Calculated properties

- tetragonal In₈CuCoNi₂ [P422, no. 89]: r²SCAN E_f -0.05 eV/atom
- La2PtAu [Pmc21]: GGA-PBEsol E_f -0.95 eV/atom
- monoclinic TaScS₄ [P2/m, no. 10]: HSE06+D3(BJ) E_f -1.60 eV/atom
- orthorhombic Mn₂KBr₇ [Cmmm, no. 65]: HSE (remark: not the ground state) E_f -1.06 eV/atom
- MnTiSb2 [P-3m1]: r²SCAN E_f -0.42 eV/atom
- CsNa2SbSe4 [I-42m]: r²SCAN E_f -0.96 eV/atom
- monoclinic Sn₃Si₃C₄Ge₂ [Cm, no. 8]: MACE-MPA-0 (machine-learned potential) E_f 0.44 eV/atom
- KNaZnCdSbP [P3m1]: r²SCAN+D3(BJ) (remark: doubtful: it includes the strain energy of another functional's geometry) E_f -0.45 eV/atom
- tetragonal Fe₃Ta₂Zr [P4/mmm, no. 123], moments aligned ferromagnetically: GGA-PBEsol E_f -0.20 eV/atom
- orthorhombic GaAlNiY [Cmc2₁, no. 36]: HSE E_f -0.73 eV/atom
- orthorhombic VZrMo₂Se₈ [Pmm2, no. 25]: rVV10 E_f -0.67 eV/atom
- tetragonal Al₂Ru₅Ti₃ [P4/mmm, no. 123]: r²SCAN E_f -0.85 eV/atom
- tetragonal GaIn₅P₂As₄ [P4mm, no. 99]: HSE (remark: doubtful: it includes the strain energy of another functional's geometry) E_f -0.03 eV/atom
- anti-La2O3-type Mg₃N₂: r²SCAN+D3(BJ)-ATM E_f -0.84 eV/atom [measured: Mg3N2 (Ia-3): formation enthalpy -460.7 kJ/mol (298 K)]
- Ru2CuAl4 [I4/mmm]: HSE E_f -0.29 eV/atom
- monoclinic NbBiBa₂O₆ [C2/m, no. 12]: GGA-PBEsol E_f -2.60 eV/atom
- tetragonal ZnPt₆Fe [P4/mmm, no. 123]: MACE-MPA-0 (machine-learned potential) E_f -0.28 eV/atom
- VRh6In [P4/mmm]: r²SCAN E_f -0.33 eV/atom
- orthorhombic AuCr₃ [Cmmm, no. 65]: r²SCAN (remark: not the ground state; doubtful) E_f 0.53 eV/atom
- tetragonal In₂GeS₄ [I4̄m2, no. 119]: r²SCAN+rVV10 (remark: doubtful: it includes the strain energy of another functional's geometry) E_f -0.53 eV/atom
- cubic AlFe₇ [Fm3̄m, no. 225]: revTPSS (remark: doubtful: it includes the strain energy of another functional's geometry) E_f 0.02 eV/atom
- tetragonal Li₅PSe [P4/mmm, no. 123]: GGA-PBEsol E_f -0.90 eV/atom
- orthorhombic GaNiSe₂ [Amm2, no. 38]: r²SCAN E_f -0.42 eV/atom
- cubic SnBa₃O₅ [P4̄3m, no. 215]: GGA-PBEsol E_f -2.39 eV/atom